Compound & System & Theory & Remark & Lowest zone-center optical phonon (24-atom cell, no LO-TO splitting) [cm-1] & Highest zone-center optical phonon (24-atom cell, no LO-TO splitting) [cm-1] \\
\hline
rutile-phase TiO$_2$ with 2 substitutional Ce on the Ti sublattice per 8-formula-unit supercell & one quasi-random cell, stress-free, space group P1 & DFT (PBEsol) & not checked against measurements; the rutile cell is partly reconstructed & 49 & 771 \\